Simulation summary

AlHf$_4$N$_4$ (I4/m, No. 87), on the lattice of ScHf4N4 by r2SCAN meta-GGA (remark: doubtful: two programs disagree under PBEsol) => mean distance between the aluminum site and the 4 closest atoms 2.332 angstrom
AlCuHg$_2$Te$_4$ (Cm, No. 8) by r2SCAN meta-GGA => mean distance between the aluminum site and the 4 closest atoms 2.692 angstrom